Calculated properties

LiNbFeSn (space group F-43m), -0.5% biaxial strain in the (001) plane
functional: HSE06 hybrid DFT
theoretical min. direct gap: 1.791 eV
strain energy per atom: 0.784 meV per atom
avg. in-plane stress (+ = tension): -1.563 GPa

trigonal SiSn (space group P3m1)
functional: DFT-LDA
theoretical min. direct gap: 0.317 eV

C4Cl6Ge2O4Ru (space group P21/c), at 2 GPa
functional: optPBE-vdW
theoretical min. direct gap: 3.185 eV

alpha-Y2Si2O7, under uniaxial strain of -1% in the [001] direction
functional: B3PW91
theoretical min. direct gap: 6.987 eV

triclinic C4H12F4O2Se2Sn2 (space group P-1), pressurized to 2 GPa
functional: HLE16
theoretical min. direct gap: 4.287 eV

GeBi4S7 (space group Cm)
functional: r2SCAN+rVV10
theoretical min. direct gap: 1.002 eV

orthorhombic CaCO3 (space group Pmmn), in the unit cell of SrCO3
functional: r2SCAN+rVV10
theoretical min. direct gap: 4.941 eV

triclinic H2InCl5 (space group P1), in the unit cell of H2GaCl5
functional: RS-DDH
theoretical min. direct gap: 6.853 eV

orthorhombic IF5 (space group Cmc21), +3% equibiaxial strain in (001), other strain components zero
functional: HSE06+D3
theoretical min. direct gap: 6.685 eV
strain energy per atom: 0.102 meV per atom
avg. in-plane stress (+ = tension): 0.438 GPa

Sr3Ca3As4N2 (space group P-62m)
functional: MS-B86bl
theoretical min. direct gap: 1.167 eV

trigonal Zr2SnS3Se3 (space group P3m1)
functional: HSE06 hybrid DFT
theoretical min. direct gap: 1.729 eV

monoclinic In3GaP3Sb (space group Cm), under uniaxial strain of +3% in the [010] direction, other dimensions fixed
functional: HSE06 hybrid DFT
theoretical min. direct gap: 0.325 eV

Be2BO3H (space group R-3c), +3% biaxial strain in the (0001) plane, other dimensions held
functional: HSEsol
theoretical min. direct gap: 7.396 eV

MoOF4 (space group C2/c)
functional: HSE06 hybrid DFT
theoretical min. direct gap: 5.586 eV

cubic H8N2ClF (space group F-43m), pressurized to 2.5 GPa
functional: DD-PBE0
theoretical min. direct gap: 9.444 eV

Mg5TeSe4 (space group Immm), -1% biaxial strain in the (100) plane
functional: B3PW91
theoretical min. direct gap: 2.192 eV

tetragonal MgTl2CdF6 (space group P4/mmm)
functional: DFT-LDA
theoretical min. direct gap: 3.587 eV

triclinic HgGaBr4 (space group P-1), +3% biaxial strain parallel to (001)
functional: rev-vdW-DF2
theoretical min. direct gap: 2.260 eV

K3Li2Nb5O15 (space group P4/mbm), +3% biaxial strain in the (110) plane
functional: DFT (PBEsol)
theoretical min. direct gap: 2.055 eV
expt.: unstrained K3Li2Nb5O15 (P4bm): band gap = 3.2 eV (298 K)

zinc-blende AlAs (space group F-43m)
functional: B3LYP
theoretical min. direct gap: 3.445 eV
expt.: smallest direct gap = 3.13 eV (Γ point)

triclinic C22H19NOSe (space group P1), pressurized to 1 GPa
functional: PBEsol+D3
theoretical min. direct gap: 2.018 eV

monoclinic C2As2F12N2Te4 (space group P21/c)
functional: r2SCAN+rVV10
theoretical min. direct gap: 1.804 eV

hexagonal HgSnSeTe (space group P63mc)
functional: TASK
theoretical min. direct gap: 0.873 eV

cubic Zr3TiO8 (space group P-43m), +2.4% biaxial strain parallel to (001)
functional: HSE06 hybrid DFT
theoretical min. direct gap: 5.099 eV
strain energy per atom: 15.66 meV per atom
avg. in-plane stress (+ = tension): 9.671 GPa

triclinic C12H16Cl4N2O6Pt (space group P-1), pressurized to 8 GPa
functional: HSE06+D3(BJ)
remark: doubtful: the cell isn't fully relaxed
theoretical min. direct gap: 2.481 eV
direction-averaged hole mass mh (harmonic mean): 1.918 m₀

BaPb2Te3 (space group P-3m1)
functional: HSE06 hybrid DFT
theoretical min. direct gap: 1.792 eV
median photon energy of the optical transitions: 3.558 eV

monoclinic Bi4Se4TeS (space group C2/m)
functional: DFT-LDA
theoretical min. direct gap: 0.285 eV

LiSnCl3 (space group P1)
functional: HSE06 hybrid DFT
theoretical min. direct gap: 4.345 eV

tetragonal perovskite SrZrO3, pressurized to 12 GPa
functional: HSE06 hybrid DFT
theoretical min. direct gap: 5.529 eV

rhombohedral C4Cl3CoO4Si (space group R3), pressurized to 3 GPa
functional: PBEsol0
theoretical min. direct gap: 6.055 eV

BaPbMo2O8 (space group I-4)
functional: HSE06 hybrid DFT
theoretical min. direct gap: 4.880 eV
direction-averaged hole mass mh (harmonic mean): 2.361 m₀

orthorhombic Zn4SSe3 (space group Amm2), under uniaxial strain of -1% in the [010] direction
functional: DFT (PBEsol)
theoretical min. direct gap: 1.333 eV